Computed values

With RPBE//rev-vdW-DF2, we obtain for H₂* → 2 H* on PF₃-precovered Mo(110) (3.6 PF₃/nm²) (1.12 nm² cell) (remark: any barrier to entering the layer is left out) a transition-state energy referenced to the vapour-phase reactant of -0.07 eV. With optB88-vdW//rev-vdW-DF2, we obtain for dissociation of adsorbed CH₂C into CHC* and H* on Al-terminated ZrAl₃(110) (D0₂₃ structure) (remark: the same calculation in rev-vdW-DF2 missed its lab check) an E_a from the adsorbed reactant of 1.22 eV. Calculations on MgZnO₂ (Pmc21) with 6.25% of the Mg sites occupied by Mo (1.3×10²¹ cm⁻³) (ordered alloy, periodic array of neutral dopants, at the undoped r2SCAN lattice, site symmetry 1, no spin-orbit coupling) with r²SCAN (remark: not checked against measurements; another form is close in energy, and other methods may prefer it) yield a total spin moment per impurity of 3.02 μ_B, a Mo local moment of 2.35 μ_B and a magnetic moment on the atoms neighboring Mo of 0.23 μ_B. With r²SCAN, we obtain for the recoil ejection of TiF from the surface of F/TiN(100) at a coverage of 16.8 atoms/nm² on the initially bare surface (kick along the outward normal to the group TiF as a whole, which has 5 Ti-N bonds to the surface and whose Ti lies 1.80 Å below the highest atom, 0.71 nm² cell at 0 K) a mean length of its Ti-N bonds to the surface before the kick of 2.16 Å, a pre-kick Ti-F bond length in the group of 1.80 Å, a sum of Bader charges over the group's atoms prior to recoil of 1.39 e, a pre-kick Bader charge of the kicked Ti of 2.02 e and an avg. Bader charge (bonded N neighbors, pre-kick) of -1.64 e. Calculations on an O atom (bonded to 1 Ga and 2 Zn at 1.82 to 2.00 Å) in amorphous gallium zinc oxide with an atomic Ga:Zn ratio of 1:1 (defect-free, quenched sample 6) with LAK on r2SCAN geometries (remark: such values missed their lab check; a learned potential made the glass) yield an oxygen-17 quadrupolar coupling C_Q of 5.00 MHz. Calculations on wurtzite ZnO with Mn on 8.33% of the cation sites (stress-free, one quasi-random Zn44Mn4O48 cell, uniform polarization reversal through the layered hexagonal structure) with r2SCAN+rVV10 (remark: a structure has almost no gap, so the k-mesh may be too coarse) yield a theoretical band gap (at the transition state) of 0.00 eV. Calculations on the Se_As defect in luzonite Ga₃AlAs₄ (an ordered alloy, with the pure elements as reservoirs) with rev-vdW-DF2 with HSE06 band edges (remark: not checked against measurements) yield a defect formation energy at mid-gap of -0.12 eV and a stable charge state q at midgap E_F of 1 e. Calculations on the reaction B-C + HBr → B-Br + H-C of one molecule with one B-C bond in amorphous SiBCN with 8% H (modelled as Si28B24N54C8H10) (at the bond with the lowest transition state found) with r2SCAN+rVV10 (remark: barely checked against measurements; the glass is a bond-switching model; this glass's gap and easiest reactions may be those of defects; probably about 0.2 eV too low, to judge by coupled cluster on molecules; the molecule may have easier ways to react) yield an E_act with respect to the molecule's most favorable state next to the bond of 2.14 eV. With r2SCAN+rVV10, we obtain for the removal of one surface atom as WOF4(g) on W(110), with half a layer of O in threefold hollows (2×1), after adsorbing 10.6 F per nm² (1.13 nm² cell) (remark: not checked against measurements; a rebuilt layer, which a real surface needn't reach; an upper bound) an energy of removal at the most favourable site found, using surface ligands where any are needed of 0.93 eV. Calculations on an ordered monolayer of the thiol C6H5F9S (R-SH → RS* + H*, R = 1H,1H,2H,2H-perfluorohexyl, H* on a surface anion) on unmodified HfO₂(001) in the monoclinic phase (2.53 molecules per nm², 2 per cell) with optB88-vdW on rev-vdW-DF2 geometries (remark: not checked against measurements; the surface may rebuild to a lower form) yield a SAM formation energy per molecule vs the unfunctionalized surface and gas-phase precursor (negative if exothermic) of -2.35 eV. Calculations on the fourth transition state in the aqueous cleavage of the Si-O bond of SiF3-OSiH3 (a cluster model of SiO2) by F⁻ (4 further explicit waters, etchant at 1 mol/L, associative path; at this point: H transfer) with B3LYP-D4/C-PCM yield a distance between the central Si and the leaving O of 1.843 Å and an imaginary frequency magnitude of 530 cm-1. With r2SCAN+rVV10, we obtain for Ca/Nb co-substituted Pca2₁ HfO₂ (Ca on 6.25% of cation sites, Nb on 12.5% of cation sites) (stress-free, one quasi-random Hf26Nb4Ca2O64 cell) an average Born effective charge of Nb of 6.14 e, an average Born effective charge of Hf of 5.26 e, an average Born effective charge of Ca of 2.57 e and an average Born effective charge of O of -2.60 e.